DFT results

According to DFT (LDA), a neutral Ga-site vacancy in spinel ZnGa2O4 (28 atoms per supercell, pure elements as reference) (remark: doubtful: it includes the strain energy of another functional's geometry) has a formation energy of 9.8 eV.
According to DFT-PBEsol, a neutral Hf vacancy in HfZrCN (R3m) (28-atom cell, from the pure elements) has a formation energy of 6.1 eV.
At the DFT-PBEsol level, a neutral Ge-site vacancy (site 4 of 9) in Ge9Sn (R3m) (in the tin-rich limit, using a cell of 30 atoms) (remark: doubtful) shows a formation energy of 2.4 eV.
According to SevenNet-0 (machine-learned potential), a neutral Si-site vacancy (next to 4 Si) in GeSi5 (Imm2) (in the silicon-rich limit, using a cell of 30 atoms) has a formation energy of 2.2 eV.
At the DFT-r2SCAN level, a neutral Ni antisite on the Co site (site 2 of 2) in Co4NiSi10 (P-1) (30 atoms per supercell, pure elements as reference) (remark: doubtful: it includes the strain energy of another functional's geometry) shows a formation energy of -0.1 eV.
At the DFT-PBEsol level, a neutral Se antisite on the Mg site (site 2 of 4) in Mg4Se3Te (Cm) (32 atoms per supercell, pure elements as reference) shows a formation energy of 3.4 eV.
According to SevenNet-0 (machine-learned potential), a neutral Al antisite on the Ta site (site 1 of 3) in TiTa3Al2C2 (P3m1) (32 atoms per supercell, pure elements as reference) has a formation energy of 1.7 eV.
At the DFT-r2SCAN level, a neutral Al-site vacancy (site 2 of 7) in Al7AsSb6 (R3m) (42 atoms per supercell, pure elements as reference) shows a formation energy of 3.5 eV.
According to PET-OMAD-S (machine-learned potential), a neutral Mo antisite on the W site in MoWO6 (P4mm) (32 atoms per supercell, pure elements as reference) has a formation energy of 0.9 eV.
According to DFT (LDA), the neutral H interstitial in ScAl3C3 (P6_3/mmc) (56 atoms per supercell, pure elements as reference) (remark: doubtful: it includes the strain energy of another functional's geometry) has a formation energy of 0.1 eV.
According to PW91, a neutral W-site vacancy in WMo2Si6 (C222) (36 atoms per supercell, pure elements as reference) (remark: doubtful: it includes the strain energy of another functional's geometry) has a formation energy of 2.2 eV.
According to DFT-PBEsol, a neutral Al-site vacancy in A15 Nb3Al (in the aluminum-rich limit, using a cell of 32 atoms) has a formation energy of 4.0 eV.
At the DFT (LDA) level, the neutral N interstitial in RhIrO4 (Cmmm) (24 atoms per supercell, pure elements as reference) shows a formation energy of 2.9 eV.
According to MACE-MPA-0 (machine-learned potential), a neutral H interstitial in InGa3N4 (Amm2) (under -0.5% of biaxial strain in the (010) plane ({110} on the underlying cubic axes), 32-atom cell, from the pure elements) has a formation energy of 0.8 eV.
According to MACE-MPA-0 (machine-learned potential), a neutral Nb-site vacancy (next to 1 C and 5 N) in Nb5CN4 (I4/m) (30 atoms per supercell, pure elements as reference) has a formation energy of 0.8 eV.
According to DFT-r2SCAN, a neutral Hf-site vacancy in HfCr2 (P6_3/mmc) (in the hafnium-rich limit, using a cell of 36 atoms) has a formation energy of 5.7 eV.